{"compound": "BaAl2Sb2O7", "space_group": "R32", "system": "holes", "method": "r2SCAN + spin-orbit coupling", "Seebeck coefficient at 900 K (doping 1e+18 per cm³) [μV/K]": 792, "Seebeck coefficient at 900 K (doping 1e+19 per cm³) [μV/K]": 594, "Seebeck coefficient at 900 K (doping 1e+20 per cm³) [μV/K]": 396, "Seebeck coefficient at 900 K (doping 1e+21 per cm³) [μV/K]": 209}